Calculated properties

We ran PET-MAD-S 1.6 (machine-learned potential) on InTl3C3 (space group P-6m2) (remark: without LO-TO splitting) and found that its highest zone-center phonon frequency is 569 cm⁻¹.
We ran optB88-vdW on Zr3Sn3N8 (space group Imm2) (remark: doubtful: it includes the strain energy of another functional's geometry) and found that its formation energy is -0.70 eV per atom.
We ran DFT (LDA) on Ba$_2$TiSnO$_6$ (space group P4/mmm) (+0.75% (001) biaxial strain) and found that its energy relative to the unstrained cell is 1.671 meV/atom and its mean in-plane stress, positive in tension is 2.700 GPa.
When GaAl$_3$As$_4$ (space group Pm) is calculated with DFT-PBE, the volume is 23.6 Å³ per atom.
We ran DFT-PBE on RuCu$_4$Al$_7$ (space group Pmmm) and found that its volume is 16.2 Å³ per atom.
We ran optB88-vdW on dyscrasite (Ag$_3$Sb) (space group Pmm2) (uniaxially strained by -1% along [001]) and found that its density of states within about 0.2 eV of the Fermi level is 0.311 states/eV per atom, its mean Fermi velocity is 9.023 10⁵ m/s, its energy relative to the unstrained cell is 0.102 meV/atom and its uniaxial stress, positive in tension is -0.333 GPa.
We ran DFT-PBEsol on Fe3Co2Ni2 (space group Cm) and found that its shortest distance from Ni to its first shell of neighbours is 2.383 Å and its longest distance from Ni to its first shell of neighbours is 2.806 Å.
We ran HSE06@PBE on matlockite-type BaFCl (space group P4/nmm) and found that its calculated smallest direct gap is 6.872 eV.
When CdMg$_3$S$_3$Te (space group P3m1) is calculated with WC, the calculated band gap is 0.88 eV.
When Li$_2$SbNbO$_6$ (space group R$\bar{3}$) (uniaxially strained by +2% along [11$\bar{2}$0]) is calculated with DFT-PBE, the hole mass (harmonic mean over directions) is 2.349 m_e.
When KLaTi$_2$O$_6$ (space group Fm$\bar{3}$m) is calculated with MS2 (remark: doubtful), the hole mass (harmonic mean over directions) is 1.221 m_e.
We ran DFT-PBE on CoGe$_3$ (space group P4$_2$/mnm) and found that its formation energy is 0.10 eV per atom.
When InAuP$_2$O$_6$ (space group C2) is calculated with PBE+D3(BJ), the volume is 13.2 Å³ per atom.
When Fe3Co2Cu7 (space group P-4m2) is calculated with RPBE (remark: doubtful: it includes the strain energy of another functional's geometry), the formation energy is 0.20 eV per atom.
When Ag$_2$CuSn (space group P3m1) is calculated with WC (remark: doubtful), the density of states within about 0.2 eV of the Fermi level is 0.307 states/eV per atom.
When cubic PdS$_2$ is calculated with DFT-PBE, the density is 5.369 g/cm³, the mean distance to the nearest neighbour is 2.206 Å, the lattice constant a is 5.953 Å and the mean distance from the S site to its 4 nearest neighbours is 2.407 Å. In experiments on PdS2 (phase not stated), the density is 4.92 g/cm³ (phase prepared at 63 kbar, 1450 C, pycnometry).
We ran DFT-PBEsol on Sn$_2$ZrTiO$_6$ (space group Pmm2) (uniaxially strained by +1.5% along [010]) and found that its volume is 13.6 Å³ per atom.
We ran PET-OMat-S (machine-learned potential) on rutile SnO2 (space group P42/mnm) and found that its lowest optical phonon at the zone centre (negative if imaginary) is 26.06 cm⁻¹.
We ran PET-MAD-S 1.6+D3(BJ) (machine-learned potential) on MgZn$_3$Cl$_8$ (space group Immm) and found that its formation energy is -1.56 eV per atom.
When NaLuS$_2$ (space group R$\bar{3}$m) is calculated with DFT-PBE (remark: without LO-TO splitting), the highest zone-center phonon frequency is 278 cm⁻¹.
When GaBAs$_2$ (space group P$\bar{4}$m2) is calculated with DFT-PBEsol, the bulk modulus is 96 GPa.
We ran DFT-PBEsol on FeB (space group Pnma) (-4.5% strain along [100], no Poisson relaxation) and found that its mean distance to the nearest neighbour is 1.935 Å, its shortest distance from Fe to its first shell of neighbours is 2.075 Å and its longest distance from Fe to its first shell of neighbours is 2.114 Å.
We ran GW (G₀W₀@PBE) on HfSnS$_2$Se$_2$ (space group C2) and found that its calculated smallest direct gap is 2.237 eV.
When ScGaO3 (space group P63/mmc) is calculated with mBJ, the hole mass (harmonic mean over directions) is 1.293 m_e.